First-principles data

4H-SiC, Be on the Si site complexed with Ga on the Si site, 4H polytype, charge 0, spin 1/2, on the hexagonal site of Si and the hexagonal site of Si, about C1 symmetry, nucleus: Si with 4 C at 1.86 to 1.90 Å, 1.86 Å from the atom with the most spin
functional: DD-PBE0 on HSE06 geometries
remark: not fully relaxed; probably depends on the cell's size; the isotropic part lacks core polarization
²⁹Si Fermi contact term: 10.2 MHz
anisotropic ²⁹Si hyperfine constant b (A∥ = a + 2b): 0.19 MHz